Calculated properties

We ran bond-order (force field) on Cd$_6$SeTe$_5$ in P31m (under biaxial strain of +0.8% in the (0001) plane) and found that its strain energy per atom is 0.982 meV per atom and its mean in-plane normal stress in the tension-positive convention is 0.583 GPa.
When titanium niobium oxide (TiNbO$_4$) in P-4m2 (P = 6 GPa) is calculated with HSE06, the calculated E$_g$ is 0.0 eV.
We ran PBE on a two-dimensional structure of cadmium manganese chloride (CdMnCl$_4$) (strained +2.4% along both in-plane axes) and found that its maximum local spin moment is 4.480 μ_B.
We ran WC on CdHgZn3S5 in R3m and found that its volume is 22 Å^3/atom.